| Crystal | Space group | Theory | Debye temperature from elastic constants [K] |
|---|---|---|---|
| orthorhombic InB₃P₂As₂ | Amm2 | MACE-MPA-0 (machine-learned potential) | 357.4 |
| RuPt2Au | P4/mmm | DFT (PBEsol) | 291.5 |
| orthorhombic K₃NaCl₄ | Cmmm | optB88-vdW | 264.7 |
| monoclinic Ba₂GaTe₄ | P2₁/m | PET-OMat-S (machine-learned potential) | 153.9 |
| monoclinic In₅P₂As₃ | C2 | SevenNet-0 (machine-learned potential) | 217.7 |
| Nb2MoPd | P4/mmm | DFT (PBEsol) | 335.3 |
| Ba3GaO5 | I4/mcm | DFT (PBEsol) | 301.9 |
| trigonal CdZrSeO₆ | P312 | LDA+U | 405.7 |
| orthorhombic InAl₂PAs₂ | Immm | HSE06 hybrid DFT | 374.6 |
| trigonal SrCaLi₂Sn₂ | P3̄m1 | HSE06 hybrid DFT | 271.0 |
| trigonal Mg₂CdZnSe₄ | P3m1 | DFT (PBEsol) | 218.1 |
| orthorhombic V₅Co | Cmmm | DFT (PBEsol) | 437.9 |
| cubic MgZnSi | F4̄3m | GAM | 364.9 |
| monoclinic Be₂Cd₂SeS₃ | Pm | DFT (PBEsol) | 328.0 |
| trigonal Be₃HgS₃Se | P3m1 | DFT (PBEsol) | 374.4 |
| orthorhombic K₂AuP | Cmcm | DFT-LDA | 187.3 |
| Mg5STe4 | I-4 | DFT (PBEsol) | 201.0 |
| Ga3AlP2As2 | Cmm2 | PET-OMAD-S (machine-learned potential) | 362.0 |
| trigonal Zn₆S₃Se₂Te | P31m | DFT (PBEsol) | 291.7 |
| CdZn5S4Se2 | P3m1 | HSE06 hybrid DFT | 297.8 |
| LaScNi2Al4 | Amm2 | DFT (PBEsol) | 379.9 |
| rhombohedral HgMg₃S₄ | R3m | DFT (PBEsol) | 257.0 |
| tetragonal CsMg₂Cd₂P₃ | P4mm | DFT (PBEsol) | 247.7 |
| rhombohedral NaPbSeCl | R3m | DFT (PBEsol) | 183.6 |